formula  symmetry  system  method  remark  result
InGaZnO4  P2/m  Li on Zn's site next to Zn on Ga's site, Ga and Zn ordered in rows, charge +1, spin 3/2, about C1 symmetry, nucleus: Li with 5 O at 1.91 to 2.31 Å, part of the defect, 1.97 Å from the atom with the most spin  r2SCAN on HSE06 geometries  -  a_iso(⁷Li) -2.03 MHz; dipolar HFCC A_dip of ⁷Li (A∥ = A_iso + 2A_dip) 0.84 MHz; ⁷Li quadrupolar coupling constant C_Q 0.11 MHz; site spin magnetisation (Voronoi-cell integration) -0.010 electrons
CH₃CH₂I* dissociation to CH₂CH₂I* + H* on (CH₃)₃CN/Mo(110) with 2.9 (CH₃)₃CN species/nm²  -  1.75 nm² cell  harmonic transition-state theory on r2SCAN+rVV10//rev-vdW-DF2  the same calculation in rev-vdW-DF2 missed its lab check on clean surfaces' barriers; an adsorbed state may be short-lived; the barrier may be too high, as the path starts above the reactants' lowest state; the path may rise further; only an estimate, as no saddle converged; further bonds break past the saddle  common logarithm of the rate constant of the back reaction in s⁻¹ per site, at 300 °C and unit coverages 3.5
intermetallic Ru₂Al₃  I4/mmm, No. 139  lithium diffusion via vacancies, on Al's site, paired with a vacancy of Al  r2SCAN meta-GGA  not checked against measurements; an upper bound; activation energies built on it missed their lab check  E_m in the (001) plane 0.92 eV; upper bound on the migration barrier for three-dimensional diffusion 2.90 eV; highest transition-state energy among the impurity hops, referenced to the ground-state impurity–vacancy complex 0.31 eV
complex between the products TiH₃I and HI of the gas-phase TiH₂I₂ + H₂ protolysis  -  singlet  PBE0-D3(BJ)//ωB97X-D3(BJ)  not checked against measurements  relative enthalpy ΔH at 298 K (isolated reactants taken as zero) 143.9 kJ/mol
amorphous phase of TiSi₂O₆  -  one Ar atom, at one cell's bottleneck, in a ring of 2 Ti, 4 Si and 6 O atoms, centred 1.86 Å from the nearest atom of the undisturbed glass, closest contact Ar to O 2.66 Å  PBE0-D3(BJ) on r2SCAN+rVV10 geometries  not checked against measurements; a learned potential made the glass  permeation activation energy E_P (maximum along the most favorable pathway through the glass, measured from the free gas) 1.43 eV; diffusion barrier (highest point on the lowest-barrier path through the glass, relative to the lowest-energy site) 1.67 eV
(001)-oriented CaTiO₃/CaZrO₃ perovskite superlattice  -  1 and 1 cation planes in turn, stress-free, space group P21, pseudocubic axes a ≤ b  DFT (PBEsol)  the same calculation in r2SCAN+rVV10 missed its lab check; the cell is polar, so this may be a frozen ferroelectric's response  polar soft-mode frequency ω_SM along a 74 cm⁻¹; soft phonon frequency for polarization along b 197 cm⁻¹; soft phonon frequency for polarization along c 128 cm⁻¹; a-axis soft-mode contribution normalized to the a-axis ionic dielectric constant 0.13; proportion of the ionic dielectric response along b arising from the soft phonon 0.25; soft-mode fraction of the ionic dielectric tensor component ε_ion,cc 0.15
GaP (gallium phosphide)  -  point defect Pt_Ga, charge -2, spin 1/2, about Cs symmetry, nucleus: P with 3 Ga at 2.31 to 2.32 Å and 1 Pt at 2.33 Å, 2.33 Å from the atom with the most spin  DD-PBE0 on HSE06 geometries  -  site spin magnetisation (Voronoi-cell integration) 0.023 electrons
amorphous phase of Al₃O₃N  -  one triplet O2 molecule, at one cell's lowest site, centred 2.15 Å from the nearest atom of the undisturbed glass, closest contact O to Al 1.95 Å, at rest  r2SCAN+rVV10  a learned potential made the glass; bonds of the glass change; the search can miss sites where the gas takes an electron or reacts; the gas is partly an ion, which semilocal DFT favours; some of the gas's spin passes to the glass  harmonic vibrational frequency of the guest's highest mode with the glass atoms frozen 1150 cm⁻¹; ω_harm of the guest (2nd highest mode, fixed host) 560 cm⁻¹; guest harm. vib. freq. (3rd highest, glass fixed) 390 cm⁻¹; 4th highest harmonic vibrational wavenumber of the guest in the rigid glass 320 cm⁻¹; 5th highest harmonic vibrational wavenumber of the guest in the rigid glass 300 cm⁻¹; 6th highest harmonic vibrational wavenumber of the guest in the rigid glass 200 cm⁻¹